Computed values

1. InP (F-43m), Bi on P's site at the intrinsic stacking fault on (111), charge 0: r²SCAN (VASP) QTAIM charge of Bi in the site adjacent to the fault plane -0.5 e, minimum Bi–In separation for the site nearest the fault plane 2.810 Å, distance of the Bi atom from its nominal position when occupying the site nearest the fault plane 0.02 Å, Bader charge of Bi far from the fault -0.5 e, d_min(Bi–In) far from the fault 2.807 Å, Bi off-site displacement (far from the fault plane) 0.00 Å